Computed values

The reaction N-SiH2I* + NH2 → N-SiH2(NH2)* + I (ligand's substitution by a radical; following N-H* + SiH2I2 → N-SiH2I* + HI; the grafted Si is bonded to one NH of the surface) on β-phase Si3N4(0001) at coverages of 6.0 NH2 nm⁻² and 6.0 NH nm⁻² (1.50 nm² surface cell) was studied in HSE06-D3(BJ)//r2SCAN+rVV10 (remark: not checked against measurements; its electronic state is in doubt; no saddle was found), where its overall barrier (largest rise from any state to a later one, desorption included) equals 0.48 eV.
Within HSE06 on r2SCAN geometries, a Ga atom (neighbours O at 1.84, 1.85, 1.85 and 1.88 Å; nearest metal Zn at 2.92 Å; 2.62 Å from the defect) at interstitial H (charge 0; as H on metal; nearest metals Zn at 1.7 Å, Ga at 2.1 Å, Ga at 2.6 Å, In at 2.9 Å and In at 3.3 Å) in a-InGaZnO4 model prepared by cooling at 3 K/ps (remark: a learned potential made the glass; the structure isn't a minimum in HSE06; this form is never the stable one in HSE06) is found to have a net s spin on the atom (in its PAW sphere) of -0.002 electrons, a net p spin on the atom (in its PAW sphere) of -0.003 electrons and a net d spin on the atom (in its PAW sphere) of -0.001 electrons.